Task: estimate the optB88-vdW on rev-vdW-DF2 geometries result for an ordered monolayer of the phosphonic acid C2H7O3P (R-PO(OH)2 → RPO3H* + ½ H2, R = ethyl) on bare Cu(111) substrate (4.55 molecules per nm², 1 per cell) (remark: not checked against measurements; noisy by about 0.05 eV).
Answer: work function of the uncoated surface 5.07 eV

Q: What does optB88-vdW on rev-vdW-DF2 geometries give for an ordered monolayer of the thiol C4H10S (R-SH → RS* + ½ H2, R = butyl) on bare Au(111) substrate (4.58 molecules per nm², 1 per cell) (remark: not checked against measurements; noisy by about 0.05 eV; without the herringbone reconstruction)?
A: The work function of the uncoated surface is 5.46 eV.